With DFT (r2SCAN), we obtain for CoSbTe (P213) an average volume of cobalt atoms by Bader partitioning of 13.1 Å³, an average volume of antimony atoms by Bader partitioning of 22.7 Å³ and an average volume of tellurium atoms by Bader partitioning of 25.2 Å³.
With r2SCAN+rVV10, we obtain for Cu2Sb2S5 (C2/m, no. 12) a λ at the reflectance dip of 740 nm and a reflectance R(λ_dip) of 26 %.
With DFT (r2SCAN), we obtain for Y3Cu2Sn4 (C2/m, no. 12) an average volume per atom of 24 Å3/atom.
With r2SCAN+rVV10 shifted to the HSE06 gap, we obtain for C19H14Cl2N2O (P-1, no. 2) a n (λ = 589 nm, E at 41° to b) of 1.69, a RI at 589 nm (47° from the c axis) of 2.09 and a n (λ = 589 nm, E at 31° to a) of 2.43.
Calculations on Sc3IrGa3Ge2 (P-62m, no. 189) with DFT (r2SCAN) yield an ε2^inter(3 eV) of 22 and an ε2^inter(5 eV) of 9.9.
Calculations on Na2LiPuI6 (R3, no. 146) with r2SCAN+rVV10 shifted to the HSE06 gap yield an absorption threshold for vertical transitions at α = 1 μm⁻¹ of 3.11 eV, a calculated onset energy in excess of the band gap Eg of 0.38 eV, an absorption threshold for vertical transitions at α = 10 μm⁻¹ of 3.96 eV, a direct absorption coefficient at 589 nm of 0.00 per μm and an ideal solar cell efficiency η (thickness L = 0.5 μm, direct absorption) of 1.9 %.
With DFT (r2SCAN), we obtain for Pa4H15 (I-43d, no. 220) a calculated E_CBM − E_VBM in the gapped spin channel of 3.11 eV.
Calculations on C12H8Cl3NO2S (P-1) with r2SCAN+rVV10 shifted to the HSE06 gap yield an absorption threshold for vertical transitions at α = 1 μm⁻¹ of 4.74 eV, a calculated onset energy in excess of the band gap Eg of 0.01 eV, an absorption threshold for vertical transitions at α = 10 μm⁻¹ of 4.88 eV, a direct absorption coefficient at 589 nm of 0.00 per μm and an ideal solar cell efficiency η (thickness L = 0.5 μm, direct absorption) of 0.0 %.
Calculations on La2IrGa2 (C2/m, no. 12) with DFT (r2SCAN) yield an ε2^inter(3 eV) of 11 and an ε2^inter(5 eV) of 7.9.
Calculations on CaAu2InAl (P4/nmm) with DFT (r2SCAN) yield a real part of the dielectric function at 633 nm of -15 and an imaginary dielectric function ε2(633 nm) of 19.
Calculations on Ni2PtSi4 (R-3m, no. 166) with DFT (r2SCAN) yield an ε2^inter(3 eV) of 16 and an ε2^inter(5 eV) of 10.
Calculations on ScNi2Zn (Fm-3m, no. 225) with DFT (r2SCAN) yield an average volume per atom of 13 Å3/atom.
Calculations on LaTcO4Cl (C2/m) with DFT (r2SCAN) yield a principal EFG component Vzz at the La site of 6.33 ×10²¹ V/m², a quadrupole asymmetry parameter for lanthanum of 0.54, a La quadrupolar coupling magnitude of 31.5 MHz, a position of the highest-frequency peak in the lanthanum NQR spectrum of 6.56 MHz, a principal EFG component Vzz at the Tc site of -13.7 ×10²¹ V/m² and a quadrupole asymmetry parameter for technetium of 0.45.
With DFT (r2SCAN), we obtain for Pd3Au3Ga2 (P-62m, no. 189) a Drude plasma energy ħΩ_p of 6.02 eV, a square root of the mean-square Fermi velocity of 6.79 ×10⁵ m/s, a ρλ of 10.9 ×10⁻¹⁶ Ω m², a lowest plasma frequency ωp of 5.25 eV, a Drude plasma energy (maximum over directions) of 6.38 eV and a resistivity scaling figure of merit ρλ for the best axis of 10.8 ×10⁻¹⁶ Ω m².
Calculations on Ti4CuInC2 (P-6m2, no. 187) with DFT (r2SCAN) yield a (ρλ)_max (worst transport axis) of 65.9 ×10⁻¹⁶ Ω m² and a spin polarization of the current of 9 %.
With DFT (r2SCAN), we obtain for Zr5Sn3P (P6_3/mcm, no. 193) a real part of the dielectric function at 633 nm of 5.6 and an imaginary dielectric function ε2(633 nm) of 22.
With DFT (r2SCAN), we obtain for α-Li5AlO4 a C11 of 159 GPa, a C12 of 54.1 GPa, a C13 of 59.0 GPa, a C22 of 158 GPa, a C23 of 52.9 GPa and a C33 of 150 GPa.
Calculations on KCu2Cl4 (Fddd, no. 70) with r2SCAN+U+rVV10 yield a formation energy from the elements of -1.1 eV per atom.
With DFT (r2SCAN), we obtain for Sr2MgZn3In4 (P-4m2, no. 115) a formation energy from the elements of -0.4 eV per atom.
Calculations on Cs2Pd3Po4 (Fmmm, no. 69) with r2SCAN shifted to the HSE06 gap + SOC yield a calculated onset energy in excess of the band gap Eg of 0.17 eV, an absorption threshold for vertical transitions at α = 10 μm⁻¹ of 1.04 eV, a direct absorption coefficient at 589 nm of 34 per μm and an ideal solar cell efficiency η (thickness L = 0.5 μm, direct absorption) of 15.1 %.
With DFT (r2SCAN), we obtain for Nb2Mn3Ir (P6_3/mmc, no. 194) a principal EFG component Vzz at the Nb site of 1.92 ×10²¹ V/m², a quadrupole asymmetry parameter for niobium of 0.68, a Nb quadrupolar coupling magnitude of 14.9 MHz, a position of the highest-frequency peak in the niobium NQR spectrum of 2.39 MHz, a principal EFG component Vzz at the Mn site of 2.65 ×10²¹ V/m² and a quadrupole asymmetry parameter for manganese of 0.13.
Calculations on Mo2Ni6Cu (P4_2/mnm, no. 136) with DFT (r2SCAN) yield a Drude plasma energy ħΩ_p of 2.02 eV, a square root of the mean-square Fermi velocity of 1.86 ×10⁵ m/s, a ρλ of 25.2 ×10⁻¹⁶ Ω m², a lowest plasma frequency ωp of 1.80 eV, a Drude plasma energy (maximum over directions) of 2.39 eV and a resistivity scaling figure of merit ρλ for the best axis of 17.4 ×10⁻¹⁶ Ω m².
With DFT (r2SCAN), we obtain for FeNiSi (Pnma, no. 62) a fractional change in magnetic moment per fractional change in volume of 1.21 and a bulk modulus of 167 GPa.
With DFT (r2SCAN), we obtain for Ba3MgGa3 (P6_3/mmc, no. 194) a principal EFG component Vzz at the Mg site of -0.24 ×10²¹ V/m², a quadrupole asymmetry parameter for magnesium of 0.02, a Mg quadrupolar coupling magnitude of 1.14 MHz and a position of the highest-frequency peak in the magnesium NQR spectrum of 0.343 MHz.